Calculated properties

DFT-r2SCAN run on 2H-MoS2, complex of S-site F and interstitial H (F_S–H_i), 2H polytype, at the measured lattice, charge 0, Cs symmetry, local vibrational mode: the 3rd highest of 3, a bend or wag of H across its bonds to Mo and F finished: share of the mode's kinetic energy (on the defect's H) = 0.89, share of the mode's kinetic energy (on a Mo 1.64 Å from the defect's H) = 0.07, angle of the motion from the c axis (for the defect's H) = 90 degrees
LDA on r²SCAN+rVV10 geometries run on free-standing (010) slab of polar orthorhombic (Pca21) ZrO2 with 5 cation layers, polar axis: c, adsorbates: none (remark: not checked against measurements) finished: energy of the crystal that it was cut from relative to the bulk monoclinic (P21/c) phase = 40.1 meV per cation
scalar-relativistic r²SCAN run on isolated Be⁰–Cl⁰ atom pair, lowest-lying electronic state obtained finished: energy of the next electron configuration found above the lowest (0.4 Å apart) = 0.57 eV, energy of the next electron configuration found above the lowest (0.45 Å apart) = 0.65 eV, energy of the next electron configuration found above the lowest (0.5 Å apart) = 0.60 eV, energy of the next electron configuration found above the lowest (0.6 Å apart) = 0.08 eV
DFT-r2SCAN run on nitrogen incorporated in place of oxygen in an amorphous InGaZnO4 network quenched at 270 kelvin per picosecond, oxygen position formerly bound to two gallium atoms at 1.87 and 1.92 Å, indium at 2.18 Å and zinc at 2.22 Å (remark: a learned potential made the glass; not checked against measurements, and a related check on crystals missed; a single hole may be bound too weakly; one site in one model; may include the glass's own relaxation) finished: effective correlation energy U = 0.24 eV
r²SCAN + Boltzmann transport with a constant mean free path run on orthorhombic TiAs2 (Pnnm), structure optimized with r2SCAN, axes chosen so that b > a > c (remark: not checked against measurements) finished: transverse orbital magnetoresistance Δρ/ρ (averaged over three axes, with field times mean free path at 100 T nm) = 2.7 %, transverse orbital magnetoresistance Δρ/ρ (averaged over three axes, with field times mean free path at 1000 T nm) = 77 %, longitudinal orbital magnetoresistance Δρ/ρ (averaged over three axes, with field times mean free path at 100 T nm) = 1.0 %, longitudinal orbital magnetoresistance Δρ/ρ (averaged over three axes, with field times mean free path at 1000 T nm) = 16 %
DFT-r2SCAN run on fluorite-type CoSi2, Co-site Cu (Cu_Co) (remark: not checked against measurements) finished: isotropic principal value of the elastic dipole (positive if it expands the crystal) = 3.9 eV
DFT-r2SCAN run on amorphous indium gallium zinc oxide with an atomic ratio of In:Ga:Zn = 10:1:1, In atom (bonded to 6 O at 2.05 to 2.27 Å), pristine structure from quench run 2 (remark: such values missed their lab check, which had only other elements; a learned potential made the glass) finished: quadrupole coupling C_Q of ¹¹⁵In = 106 MHz, field-gradient asymmetry η = 0.14
LAK on r²SCAN geometries run on amorphous indium gallium zinc oxide with an atomic ratio of In:Ga:Zn = 3:2:1, In atom (bonded to 6 O; 3.77 Å from the defect) at an O vacancy (charge 0; the missing O was bonded to 2 In and 2 Ga; nearest metals In at 1.9 Å, Ga at 2.2 Å, In at 2.3 Å, Ga at 2.4 Å and In at 2.9 Å) (remark: such values missed their lab check, which had only other elements; a learned potential made the glass) finished: quadrupole coupling C_Q of ¹¹⁵In = 250 MHz
DFT-r2SCAN run on polar orthorhombic (Pca21) Hf0.5Zr0.5O2 with Cr on 6.25% of the cation sites and compensating vacancies on 1.56% of the O sites, stress-free, single Hf15Zr15Cr2O63 special quasirandom structure, collective polarization reversal through the nonpolar tetragonal intermediate (remark: not checked against measurements; the tetragonal structure is distorted) finished: switching barrier = 64.5 meV per formula unit, energy of the reversed state relative to the start, with the dopants left in place = 28.1 meV per formula unit, spontaneous polarization (half the charge switched along c) = 45.7 μC/cm²
RPBE//rev-vdW-DF2 run on reaction Si3H8* → SiH3SiH2* + SiH3* on Si-terminated tetragonal MoSi2(112) precovered with 12.1 O per nm², simulation cell of 1.24 nm² in the surface plane (remark: the surface itself rearranges; the layer has a lower arrangement that the search missed; may include a further rebuilding of the surface; a lower path, on which other bonds change too, may exist; only an estimate, as no saddle converged; the reactant is unbound in this method, so this means little) finished: activation barrier from the adsorbed reactant = 1.48 eV
a collision-limit estimate on r²SCAN-D4//PBE0-D3(BJ) run on gas-phase reaction Y(dmae)3 → Y(dmae)2 + dmae, dmae: 2-dimethylaminoethoxo (remark: not checked against measurements; the functionals disagree widely) finished: log10 of an upper bound on the high-pressure rate constant in s⁻¹ (200 °C) = -32.4, log10 of an upper bound on the high-pressure rate constant in s⁻¹ (300 °C) = -23.0, log10 of an upper bound on the high-pressure rate constant in s⁻¹ (400 °C) = -16.4
LC-ωPBE-D3(BJ)/SMD//B3LYP-D4 with no outer waters and a literature proton hydration energy run on the aqueous equilibrium [In(C2H3N3)(H2O)5]³⁺ ⇌ [In(C2H3N3)(OH)(H2O)4]²⁺ + H⁺, ligand, in any protonation state: 1,2,4-triazole (remark: the same calculation in ωB97M-V/SMD missed its lab check; the method's mean absolute error on like measurements is 4.1 log units) finished: pKa at 25 °C = 1.1
rev-vdW-DF2 run on adsorbed CH2C(O)CHNCH2O on Cu(111) finished: net Bader charge on the adsorbate = -1.17 e, work function change on adsorption (one adsorbate per 0.9 nm²) = -1.14 eV, highest harmonic wavenumber of the adsorbate = 3167 cm-1
r²SCAN+rVV10 run on free-standing (111) slab of polar orthorhombic (Pca21) HfO2 with 5 cation layers, polar direction c, N-for-O substitution on the positive side and F-for-O on the negative side, each at 1 per 45 Å² (remark: not checked against measurements) finished: surface stress along the cell's 7.11 Å edge (positive if tensile) = 3.98 N/m, surface stress perpendicular to the cell's 7.11 Å edge (positive if tensile) = 3.74 N/m, magnitude of the shear surface stress along the cell's 7.11 Å edge = 0.21 N/m
r²SCAN with a full core hole run on amorphous indium gallium zinc oxide with an atomic ratio of In:Ga:Zn = 2:1:2, O atom (of a hydroxyl; neighbours In at 2.12 Å (which has 6 O), Zn at 2.15 Å (5 O), In at 2.34 Å (6 O); H at 1.005 Å; 1.0 Å from the defect) at interstitial H (charge +1; as a hydroxyl; nearest metals In at 2.5 Å, In at 2.7 Å, In at 2.8 Å, Zn at 2.8 Å and In at 2.9 Å), 1 eV broadening applied, energy calibrant: measured ZnO peak (remark: not checked against measurements; a learned potential made the glass; includes a lasting rearrangement of the glass) finished: peak cross-section of the O K-edge absorption (1st of 3 peaks) = 0.63 Mb, peak cross-section of the O K-edge absorption (2nd of 3 peaks) = 0.91 Mb, peak cross-section of the O K-edge absorption (3rd of 3 peaks) = 1.06 Mb
DFT-HSE06 run on zinc-blende GaAs, As interstitial (As_i), charge 0, spin 1/2, about Cs symmetry, nucleus: As with 4 Ga at 2.43 to 2.48 Å, 4.63 Å from the atom with the most spin, mean of 2 alike (remark: the sign means little, as η is near 1) finished: quadrupole coupling eQVzz/h of ⁷⁵As = 8.21 MHz, field-gradient asymmetry η = 0.94
HISS run on interstitial O in amorphous In-Zn oxide (In:Zn = 5:1), at a site where it rests at charge 0 as a peroxide ion, with O bonded to Zn at 2.05 Å, In at 2.30 Å, In at 2.37 Å, and O bonded to In at 2.12 Å, In at 2.23 Å, In at 2.39 Å, Fermi level at the conduction band minimum, against ½O2 (remark: a learned potential made the glass; not checked against measurements, and a related check on crystals missed; a single hole may be bound too weakly; one site in one model; includes a lasting rearrangement of the glass) finished: formation energy (charge -1) = -0.50 eV
r²SCAN+rVV10 run on Pbcn-phase Hf0.5Zr0.5O2 with Si substituting 12.5% of the cations, fully relaxed, single Hf14Zr14Si4O64 SQS finished: effective coordination number of O = 2.8, mean bond length of O = 2.037 Å
rev-vdW-DF2 run on CHCH2CHC adsorbed on Ru(0001) finished: net Bader charge on the adsorbate = -0.84 e, work function change on adsorption (one adsorbate per 1.02 nm²) = -0.55 eV, highest harmonic wavenumber of the adsorbate = 3042 cm-1
r²SCAN+rVV10 run on Ge(100)-(2×1), with one SH and one H on each dimer, and every SH on the same side of the row, band of the bend of GeH bonded to three Ge (8 modes per cell), 1.3 nm² cell finished: harmonic wavenumber (intensity-weighted mean) = 548 cm-1, harmonic wavenumber with D in place of H = 392 cm-1
r²SCAN+rVV10 run on amorphous SiCN:H with a hydrogen content of 39 at.% (simulation cell Si36N22C28H54), reaction Si-CH3 + H2S → Si-SH + CH4 of one molecule with one Si-CH3 bond, attack on Si bonded to 1 N and 3 C, cleaving one 1.88 Å bond to C that carries 3 H and 1 Si, at 106°, 112° and 116° to that bond, site chosen for low TS energy (remark: this method missed its lab check on reaction energies; the glass is a bond-switching model) finished: free energy of reaction (each gas at 1 bar, with the by-product removed to the gas, 25 °C) = -0.72 eV, free energy of reaction (each gas at 1 bar, with the by-product removed to the gas, 400 °C) = -0.64 eV, free energy of reaction (each gas at 1 bar, with the by-product removed to the gas, 900 °C) = -0.53 eV
DFT-r2SCAN run on δ-TiN, Ti-site Rh (Rh_Ti) (remark: not checked against measurements) finished: isotropic principal value of the elastic dipole (positive if it expands the crystal) = 3.3 eV
ωB97M-V/SMD//B3LYP-D4 run on intermediate in the aqueous oxidation of the Si-Si bond of SiF-Si under the dimer of a nine-atom cage cut from Si(100) and capped with H (a cluster model of silicon) by peracetic acid, 3 further explicit waters, etchant at 1 mol/L, multistep oxidation; at this point: adduct finished: Si-Si Wiberg bond order (bond to the leaving group) = 0.93, intrinsic atomic orbital charge on the central Si = 0.72 e, intrinsic atomic orbital charge on the leaving Si = 0.18 e, Si-O Wiberg bond order (new bond) = 0.33
PBE0-D3(BJ)//ωB97X-D3(BJ) run on gaseous SbO2⁺, triplet, cation of: antimony dioxide (remark: the singlet is spin-contaminated, so the true gap is probably about twice this; a ground state's spin is unsure) finished: electronic energy of the singlet relative to the triplet = 0.07 eV
rev-vdW-DF2 run on SiH2Cl2 adsorbed on Si/Ti-terminated Ti5Si3(0001) (remark: this method missed its lab check; the program warned about an electronic state; some starts fell apart, so it may be short-lived) finished: adsorption energy (negative if bound) = -2.70 eV, formation energy (against HCl(g), SiH4(g) and H2(g)) = -4.29 eV
PBEsol on HSE06 geometries run on β-Ga2O3, O-site P (P_O), charge 0, spin 1/2, on the O site with 3 Ga at a mean 1.91 Å, about Cs symmetry, nucleus: Ga with 5 O at 1.95 to 2.18 Å and 1 P at 2.27 Å, 2.27 Å from the atom with the most spin, mean of 2 alike (remark: this charge is never the stable one; the isotropic part lacks core polarization) finished: isotropic ⁶⁹Ga hyperfine coupling a = 36.3 MHz, axial ⁶⁹Ga hyperfine coupling b (A∥ = a + 2b) = 5.35 MHz
DFT-HSE06 run on Si4O5N2/Si(001), O atom (bonded to 2 Si at 1.61 to 1.62 Å with an angle of 148°; 3.0 Å from the defect's centre; 2.6 Å into the amorphous Si4O5N2 from the interface) at an N dangling bond (backed by two Si) with S in place of the N (charge 0; 4.8 Å into the amorphous Si4O5N2 from the interface) in a stack (remark: one small model of the interface) finished: intrinsic-atomic-orbital (IAO) charge of O (ground state) = -0.91 e
r²SCAN+rVV10 run on amorphous WO3, OH coverage 4.1 nm⁻² (native WOx model), reaction O-H* + MoO2Cl2 → O-MoO2Cl* + HCl, lateral cell area: 1.46 nm² (remark: not checked against measurements; one patch of a glass that a learned potential made; other bonds change too) finished: reaction energy (from the separated reactants to the adsorbed products) = -0.43 eV, reaction energy (from the separated reactants to the separated products) = 0.01 eV, desorption energy of the gaseous product = 0.44 eV
PBE0-D3(BJ)/SMD//B3LYP-D4 run on the aqueous oxidation of the Si-Si bond of SiH(SiH3)2-SiH3 (a cluster model of silicon) by H2O2 with F⁻, 3 further explicit waters, etchant at 1 mol/L, its parts already together, multistep oxidation (remark: this method missed its lab check; in ωB97M-V/SMD it lies below a neighboring minimum, so is no barrier from that side) finished: Gibbs energy of the first transition state relative to the separated reactants (Si-O forms and 2 H transfers, 25 °C) = 67.5 kJ/mol
LAK on r²SCAN geometries run on amorphous In-Ga oxide (In:Ga = 1:2), Ga atom (bonded to 4 O at 1.80 to 1.93 Å), defect-free, quenched sample 2 (remark: such values missed their lab check; a learned potential made the glass) finished: quadrupole coupling C_Q of ⁷¹Ga = 23.9 MHz
DFT-HSE06 run on an O vacancy with added N near the interface of amorphous Al2O3 on bixbyite In2O3(001), 1.9 Å into the amorphous Al2O3 from interface 1 (remark: one site in one model) finished: net spin moment (charge state -1) = 0.00 μB, length of the N atom's shortest bond, to Al (charge state -1) = 1.777 Å, intrinsic atomic orbital (IAO) charge of the N atom (charge state -1) = -1.17 e
DFT-r2SCAN run on amorphous In-Ga-Zn oxide (In:Ga:Zn = 5:1:3), O atom (neighbours Zn at 1.95 Å (which has 4 O), Zn at 2.08 Å (5 O), In at 2.20 Å (5 O), In at 2.22 Å (6 O); 2.41 Å from the defect) at interstitial H (charge 0; as H on metal; nearest metals Zn at 1.8 Å, In at 2.0 Å, In at 2.7 Å, Zn at 2.9 Å and Zn at 3.6 Å) (remark: a learned potential made the glass; the structure isn't a minimum in HSE06; this form is never the stable one in HSE06) finished: isotropic ¹⁷O hyperfine coupling = -44.0 MHz, principal ¹⁷O hyperfine value (smallest in size) = -16.0 MHz, principal ¹⁷O hyperfine value (middle in size) = -16.0 MHz, principal ¹⁷O hyperfine value (largest in size) = -99.0 MHz